Computed values

- O vacancy with 2 H atoms added near the interface between orthorhombic Hf0.5Zr0.5O2(100) and amorphous Al2O3, d_int = 0.7 Å (in a-Al2O3, from interface #1): TASK (remark: one site in one model; the passivant doesn't stay bonded at the defect; the same calculation in HSE06 missed its lab check) ε(+4/+2) above the valence band of orthorhombic-phase Hf0.5Zr0.5O2 1.97 eV
- V_O with NH added near the interface of o-Hf0.5Zr0.5O2(100) on a-SiO2, 0.3 Å from interface 1, on the orthorhombic Hf0.5Zr0.5O2 side: r2SCAN meta-GGA (remark: one site in one model; a metastable level in HSE06; the passivant doesn't stay bonded at the defect; the defect moves or rebonds away from this site; includes a wider rearrangement of the stack; its depth differs with its charge; the same calculation in HSE06 missed its lab check) ε(+4/+3) above the valence band of orthorhombic-phase Hf0.5Zr0.5O2 1.23 eV